MgPb₄Se₅ [Immm] was studied in r²SCAN, where its formation energy equals -0.80 eV/atom.
CuMn₂Y [R3m] was studied in MACE-MPA-0 (machine-learned potential), where its formation energy equals -0.02 eV/atom.
Within HSE, Mg₂O₄Pt [Pbam] is found to have a formation energy of -1.82 eV/atom.
Within TM, Al₃Ga₄P₇ [R3m] (remark: doubtful: it includes the strain energy of another functional's geometry) is found to have a formation energy of -0.44 eV/atom.
GaRu₃Sc₂ [Cmmm] was studied in OFR2, where its formation energy equals -0.47 eV/atom.
Within HSE, CoSrZn₆ [P4/mmm] is found to have a formation energy of -0.07 eV/atom.
CdS₃Sn [Pnma] was studied in PBEsol+D3(BJ) (remark: doubtful: it includes the strain energy of another functional's geometry), where its formation energy equals -0.51 eV/atom.
Within GGA-PBEsol, NaS₂Tl [P6̄m2] is found to have a formation energy of -0.52 eV/atom.
Fe₂HfMn₂P₄Zr [C222] was studied in r²SCAN+rVV10, where its formation energy equals -0.79 eV/atom.
Ge₃HfN₈Si₂ [C2/m] was studied in r²SCAN (remark: doubtful), where its formation energy equals -0.56 eV/atom.
MgZr₃ [Cmcm] was studied in GGA-PBEsol, where its formation energy equals 0.07 eV/atom.
MgInCu3Ag [R3m] was studied in optB86b-vdW (remark: doubtful: it includes the strain energy of another functional's geometry), where its formation energy equals -0.06 eV/atom.
CaCsI₆La [P312] was studied in PET-MAD-S 1.6 (machine-learned potential), where its formation energy equals -1.96 eV/atom.
Within DFT-LDA, HfS₄Se₂Zr₂ [P3̄m1] is found to have a formation energy of -1.58 eV/atom.
V4C3 [C2/m] was studied in rVV10 (remark: doubtful: it includes the strain energy of another functional's geometry), where its formation energy equals -0.44 eV/atom.
CaF₆Hf [Fm3̄m] was studied in DFT-LDA (remark: doubtful: it includes the strain energy of another functional's geometry), where its formation energy equals -4.04 eV/atom.
Within HSE, HgSe₂Sn₂Te [P3m1] (remark: doubtful: it includes the strain energy of another functional's geometry) is found to have a formation energy of -0.25 eV/atom.
ordered GaP₀.₂Sb₀.₈ [I4̄] was studied in DFT-LDA, where its formation energy equals -0.18 eV/atom.
InNi₆Ta [P4/mmm] was studied in rev-vdW-DF2, where its formation energy equals -0.27 eV/atom.
Within HSE, O₃Sr₂Zn [Immm] is found to have a formation energy of -2.25 eV/atom.
Within optB88-vdW, PdSi₂Zr₆ [P6̄2m] is found to have a formation energy of -0.58 eV/atom.
LiN₉Na₂ [C2/m] was studied in GGA-PBEsol, where its formation energy equals -0.16 eV/atom.
Within GGA-PBEsol, Cu₂GeSiSr [I4mm] is found to have a formation energy of -0.41 eV/atom.
GeMgS₄Tl₂ [I4̄2m] was studied in r²SCAN, where its formation energy equals -0.79 eV/atom.
Ag₂CuS₄Sb [I4̄2m] was studied in PBEsol+D3(BJ) (remark: doubtful: it includes the strain energy of another functional's geometry), where its formation energy equals -0.14 eV/atom.
ordered PbS₀.₈Te₀.₂ [I4̄m2] was studied in SevenNet-0 (machine-learned potential), where its formation energy equals -0.40 eV/atom.
Within HSE06+D3(BJ), BrCl₂IN₂ [P1̄] is found to have a formation energy of -0.21 eV/atom.
Within DFT-LDA, CRh₃Sc [Pm3̄m] is found to have a formation energy of -0.52 eV/atom.
Mg₃Se₃TeZn [Cm] was studied in r²SCAN, where its formation energy equals -1.19 eV/atom.
Hf₂P₂SeTe [Imm2] was studied in r²SCAN, where its formation energy equals -1.04 eV/atom.
Within DFT-LDA, CdGaSbSe [R3m] (remark: doubtful: it includes the strain energy of another functional's geometry) is found to have a formation energy of -0.32 eV/atom.
BiSb3S4TeSe [Cm] was studied in r²SCAN+rVV10 (remark: doubtful: it includes the strain energy of another functional's geometry), where its formation energy equals -0.32 eV/atom.